DFT results

| formula | space group | case | method | work function φ [eV] |
|---|---|---|---|---|
| LiYbCu$_2$P$_2$(01$\bar{1}$1) | No. 164 | terminated by a half layer of Li over Cu | r²SCAN | 3.62 |
| In2BiAs | I-42d | (101) surface, ending in Bi over In | r2SCAN+rVV10 | 4.36 |
| BaMgAu$_2$Zn$_2$(0001) | No. 164 | terminated by Ba over AuZn | r²SCAN | 2.78 |
| La$_3$TlC(100) | No. 221 | terminated by La$_2$C over LaTl | r²SCAN | 2.80 |
| rock salt scandium monoselenide(111) | - | terminated by a half layer of Sc over Se | r²SCAN | 3.08 |
| Sc3RhGa3Ge2 | P-62m | (11-20) surface, ending in 2 Ga over RhGe2 | r²SCAN | 4.49 |
| Th$_2$Au(110) | No. 140 | terminated by a half layer of Th over Th | r²SCAN | 2.93 |
| Sr$_2$TmReO$_6$(311) | No. 225 | terminated by SrO (out of SrO$_2$) over O | r²SCAN | 2.51 |